Calculated properties

* underdense amorphous InGaZnO₄ of density 5.53 g/cm³, In atom (bonded to 6 O at 2.08 to 2.60 Å), non-defective cell, melt-quench realization 3: LAK on r²SCAN geometries (remark: such values missed their lab check, which had only other elements; a learned potential made the glass) quadrupole coupling C_Q of ¹¹⁵In 143 MHz
* amorphous In-Ga-Zn-O (In:Ga:Zn = 4:2:3), In atom (bonded to 5 O; 3.90 Å from the defect) at an O vacancy holding one H (charge +1; as H on metal; the missing O was bonded to 1 In, 1 Ga and 2 Zn; nearest metals Ga at 1.7 Å, Zn at 2.1 Å, In at 2.5 Å, Zn at 2.8 Å and Zn at 3.5 Å): LAK on r²SCAN geometries (remark: such values missed their lab check, which had only other elements; a learned potential made the glass) quadrupole coupling C_Q of ¹¹⁵In 232 MHz
* amorphous In-Ga-Zn-O (In:Ga:Zn = 10:1:1), In atom (bonded to 6 O; 3.97 Å from the defect) at interstitial H (charge -1; as H on metal; nearest metals In at 1.8 Å, In at 2.1 Å, In at 2.9 Å, In at 2.9 Å and In at 3.2 Å): LAK on r²SCAN geometries (remark: such values missed their lab check, which had only other elements; a learned potential made the glass; usually not the lowest form at this charge) quadrupole coupling C_Q of ¹¹⁵In -209 MHz
* amorphous In₂O₃, In atom (bonded to 4 O; 3.98 Å from the defect) at an O vacancy holding two H (charge 0; as two H on metals; the missing O was bonded to 4 In; nearest metals In at 2.0 Å, In at 2.2 Å, In at 2.3 Å, In at 2.6 Å and In at 3.7 Å): r²SCAN (remark: such values missed their lab check, which had only other elements; a learned potential made the glass; the sign means little, as η is near 1) quadrupole coupling C_Q of ¹¹⁵In 90 MHz, field-gradient asymmetry η 0.94